Within LDA, C₄H₁₀Se (space group P1) (+1.5% biaxial strain in the (010) plane) is found to have a hole effective mass m_h* harmonically averaged over directions of 4.035 mₑ.